formula & space group & case & method & remark & max. displacement of host atoms [Å] \\
\hline
MgZn6S6Se & R3m & neutral oxygen at an interstitial site (O_i), 42-atom simulation cell & r2SCAN & - & 0.998 \\
SrCo2N2 & I4/mcm & neutral B interstitial, 30-atom cell & r2SCAN & - & 0.687 \\
LaZnF5 & C2/c & neutral fluorine-site vacancy (VF) (site 1 of 3), 28-atom simulation cell & HSE06 & - & 0.168 \\
Cs2LiMnH6 & P-3 & neutral H interstitial, 30-atom cell & r2SCAN & doubtful: the result may have an error that comes from the set-up or the analysis & 1.157 \\